First-principles data

| Crystal | Symmetry | System | Method | Calculated lowest direct band-gap energy E$_{dir}$ [eV] | measured |
|---|---|---|---|---|---|
| ordered BeSe$_{0.75}$S$_{0.25}$ | P$\bar{4}$3m | - | PBEsol0 | 4.064 | - |
| ZnS | P3m1 | +2.4% uniaxial strain along [1-100] | HSE06@PBE | 3.215 | unstrained ZnS (zincblende, F-43m): band gap = 3.66 eV (300 K, direct) |